r²SCAN+rVV10//rev-vdW-DF2 run on CHCCCHCO_ads on iridium (100) (remark: the same calculation in rev-vdW-DF2 missed its lab check) finished: ΔE_f (vs. CH4(g), H2O(g), H2(g)) = 5.99 eV
r²SCAN+rVV10//rev-vdW-DF2 run on the reaction CH3CCHCCH2* → CH2CCHCCH2* + H* on Al-terminated RuAl(100) precovered with 7.4 Al per nm², 1.07 nm² cell (remark: not checked against measurements) finished: ΔE_r (each adsorbed species calculated separately) = -0.28 eV
PW6B95-D3(BJ)//ωB97X-D3(BJ) run on product complex of the gas-phase protonolysis PtF6 + (CH3)3CNH2 → Pt((CH3)3CNH)F5 + HF, 2S+1 = 3 (remark: not checked against measurements; strong spin-orbit coupling is left out) finished: enthalpy at 298 K with respect to the infinitely separated reactants = -290.6 kJ/mol
HSE06 run on hexagonal GeO2, Hf_{Ge}, charge +1, spin 1/2, about C1 symmetry, nucleus: O with 1 Ge at 1.85 Å and 1 Hf at 2.11 Å, with the most spin finished: PAW-sphere p spin population of the atom = 0.686 electrons
optB88-vdW//rev-vdW-DF2 run on loss of one H atom from adsorbed N(CH3)2 to the surface, forming CH3NCH2* and H*, on Al-terminated NiAl(100) (remark: the same calculation in rev-vdW-DF2 missed its lab check; the barrier may be too low, as DFT didn't follow the whole path) finished: E_a from the adsorbed reactant = 0.83 eV
rev-vdW-DF2//r²SCAN+rVV10 run on (111) surface of silicon with every outermost atom terminated by a single hydrogen atom, etch step (*Si)SiI3 + HF(g) → *SiH + SiI3F(g) (HF breaking the last Si-Si back bond), supercell cross-section 1.15 nm² (remark: not checked against measurements) finished: reactant adsorption energy (negative if bound) = -0.22 eV, ΔE_rxn with reactants and products at infinite separation = -0.65 eV, final-state energy relative to the separated reactants (products still adsorbed) = -1.02 eV, energy required to desorb the volatile reaction product = 0.37 eV
r²SCAN+rVV10 run on InP(111)A-2×2, otherwise clean, reaction AsH2C(CH3)3(g) + Cl* → AsHC(CH3)3* + HCl(g) (exchange with a surface group; the molecule's H atom bonds to the surface group's Cl atom, and the rest of the molecule stays on the surface) at a surface In atom, H bonded to a neighbouring P, A = 1.80 nm² per cell (remark: not checked against measurements) finished: adsorption energy before reaction (negative if bound) = -0.93 eV, energy of the separated products relative to the separated reactants = 0.69 eV, reaction energy excluding product desorption (separated reactants to adsorbed products) = 0.41 eV, E_des (product) = 0.27 eV
r²SCAN with HSE06 band edges + a polaron self-interaction correction run on ZrSiO4 (I41/amd), Sr on Zr's site (remark: a charge may not be stable) finished: zero-phonon line energy E_ZPL for capture of an electron by the defect with charge -1 = 5.15 eV, lattice reorganization energy λ (e⁻ capture, initial q = -1) = 1.15 eV, average phonon energy ⟨ħω⟩ for electron trapping at a defect of charge -1 = 77 meV, lower bound to the Huang-Rhys S factor for electron capture at a centre in charge state -1 = 15.0, classical nonradiative multiphonon (NMP) barrier for electron capture in charge state -1 = 3.47 eV, emission bandwidth at 300 K for electron capture by a center of charge -1 = 0.74 eV